DFT results

Q: What does r2SCAN+rVV10 give for a gain peak (mostly the antisymmetric N-H stretch of NH2 bonded to Hf) in the infrared difference spectrum (after less before, reacting groups only, field normal to the surface, 20 cm-1 line width) of the step O-HfCl3* + NH3 → O-HfCl2(NH2)* + HCl (earlier: HfCl4 binds at O-H and loses Cl as HCl) on Q³ α-cristobalite SiO2(101) surface (4.9 SiOH nm⁻²) (1.6 nm² cell) (remark: such values missed their lab check in r2SCAN+rVV10; the product may have lower forms)?
A: The harmonic frequency ω is 3565 1/cm.

Task: estimate the r2SCAN result for an O atom (bonded to 3 In and 1 Ga; 3.37 Å from the defect) at an O vacancy (charge 0; the missing O was bonded to 3 In and 1 Ga; nearest metals In at 1.7 Å, In at 2.0 Å, Ga at 2.2 Å, In at 2.7 Å and Ga at 3.3 Å) in amorphous In-Ga-O with In:Ga = 2:1 (remark: such values missed their lab check; a learned potential made the glass; includes a lasting rearrangement of the glass).
Answer: C_Q (e²qQ/h) of ¹⁷O 2.26 MHz and quadrupolar asymmetry parameter ηQ 0.33